DFT results

Formula  System  Theory  Remark  Result
a free-standing (100) film of 6 cation layers cut from antipolar orthorhombic (Pbca) HfO2  indexed on a 10.0 × 5.2 × 5.0 Å cell, with 2 × (O replaced by 2 F) on each face per 26 Å² cell  r²SCAN+rVV10  not checked against measurements  avg. cation Bader charge, cation layer no. 1 from surface, avg. of both faces 2.75 e; avg. cation Bader charge, cation layer no. 2 from surface, avg. of both faces 2.67 e; avg. cation Bader charge, cation layer no. 3 from surface, avg. of both faces 2.66 e
substrate-free Hf0.5Zr0.5O2 film with a thickness of 8 cation layers, cut parallel to the (110) plane of the polar Pca21 crystal  both faces modified, each with 3 × (2 F replacing one O) per 37 Å² cell, Hf and Zr occupying alternate planes, polar along c  r²SCAN+rVV10  not checked against measurements; it may have no barrier to the lower form; only metastable  avg. cation Bader charge, cation layer no. 1 from surface, avg. of both faces 2.73 e; avg. cation Bader charge, cation layer no. 2 from surface, avg. of both faces 2.71 e; avg. cation Bader charge, cation layer no. 3 from surface, avg. of both faces 2.69 e; avg. cation Bader charge, cation layer no. 4 from surface, avg. of both faces 2.67 e
a free-standing (100) film of 6 cation layers cut from antipolar orthorhombic (Pbca) ZrO2  indexed on a 10.1 × 5.3 × 5.1 Å cell, bare  r²SCAN+rVV10  not checked against measurements  avg. cation Bader charge, cation layer no. 1 from surface, avg. of both faces 2.59 e; avg. cation Bader charge, cation layer no. 2 from surface, avg. of both faces 2.67 e; avg. cation Bader charge, cation layer no. 3 from surface, avg. of both faces 2.68 e